Calculations on Mg7Zn intermetallic (P-6m2) (uniaxially strained by -0.5% along [1-100]) with DFT (PBEsol) yield a unit-cell edge length a of 6.205 Å, a c lattice constant of 5.031 Å, a ρ_calc of 2.325 g/cm3, an average nearest-neighbor distance of 3.066 Å, a minimum first-shell distance around Mg of 3.037 Å and a longest Mg bond length in the first coordination shell of 3.187 Å.

Calculations on Mg2Y3Al (P-3m1) with DFT (PBEsol) yield a compression modulus of 52 GPa.